AlSn4Ta3O13 [P1] / r²SCAN / density 7.26 g cm⁻³ / energy above the lowest-energy combination of other phases 36 meV/atom / energy of cohesion 6.14 eV atom⁻¹
Ti3CaN4 [R-3m] / r²SCAN / density 4.78 g cm⁻³ / energy above the lowest-energy combination of other phases 13 meV/atom / energy of cohesion 6.19 eV atom⁻¹ / density of states at the Fermi level 0.26 per eV per atom
Y2Sc2Pb2C [I4/mmm] / r²SCAN / density 7.01 g cm⁻³ / energy above the lowest-energy combination of other phases -98 meV/atom / energy of cohesion 5.10 eV atom⁻¹ / density of states at the Fermi level 0.05 per eV per atom
HfLi4Te2I4 [P2/m] / r²SCAN / density 5.03 g cm⁻³ / energy above the lowest-energy combination of other phases 89 meV/atom / energy of cohesion 3.21 eV atom⁻¹
ZnRh2Ca2 [C2/c] / r²SCAN / density 5.74 g cm⁻³ / energy above the lowest-energy combination of other phases 26 meV/atom / energy of cohesion 3.77 eV atom⁻¹ / density of states at the Fermi level 0.49 per eV per atom
Os2Pr [Fd-3m] / r²SCAN / density 15.21 g cm⁻³ / energy above the lowest-energy combination of other phases 38 meV/atom / density of states at the Fermi level 1.11 per eV per atom
YAg3Sc2S6 [P-31m] / r2SCAN+rVV10 / density 4.87 g cm⁻³ / energy of cohesion 4.85 eV atom⁻¹
beta-silver cadmium iodide [I-4] / r²SCAN / density 5.19 g cm⁻³ / energy above the lowest-energy combination of other phases -1 meV/atom / energy of cohesion 2.18 eV atom⁻¹
Fe4MnSc [F-43m] / r²SCAN / density 6.39 g cm⁻³ / energy of cohesion 4.33 eV atom⁻¹ / density of states at the Fermi level 1.285 per eV per atom
Cd3Zn2P2O8 [P2_1/c] / r2SCAN+rVV10 / density 5.00 g cm⁻³ / energy above the lowest-energy combination of other phases 63 meV/atom / energy of cohesion 4.28 eV atom⁻¹
ZnPt2Li [I4/mmm] / r²SCAN / density 14.38 g cm⁻³ / energy above the lowest-energy combination of other phases 8 meV/atom / energy of cohesion 4.24 eV atom⁻¹ / density of states at the Fermi level 0.28 per eV per atom
SrSbO2Cl [Cmcm] / r2SCAN+rVV10 / density 4.99 g cm⁻³ / energy above the lowest-energy combination of other phases -63 meV/atom / energy of cohesion 4.74 eV atom⁻¹
GaHf2NbO8 [I-4] / r²SCAN / density 8.37 g cm⁻³ / energy above the lowest-energy combination of other phases 12 meV/atom / energy of cohesion 6.90 eV atom⁻¹
YMgGa [P4/nmm] / LDA / density 4.70 g cm⁻³ / density of states at the Fermi level 0.63 per eV per atom
Cu2ScSi2 [I4/mmm] / r²SCAN / density 5.23 g cm⁻³ / density of states at the Fermi level 0.20 per eV per atom
NiGe3P4 [P-43m] / r²SCAN / density 4.41 g cm⁻³ / energy above the lowest-energy combination of other phases 13 meV/atom / energy of cohesion 3.89 eV atom⁻¹